* 4H-silicon carbide, point defect Fe_Si, 4H polytype, charge -2, spin 2, on the hexagonal site of Si, about Cs symmetry, nucleus: C with 3 Si at 1.81 to 1.82 Å and 1 Fe at 2.05 Å, 2.05 Å from the atom with the most spin: r²SCAN on HSE06 geometries (remark: sensitive to the k-mesh) Voronoi atomic spin population ρ 0.061 electrons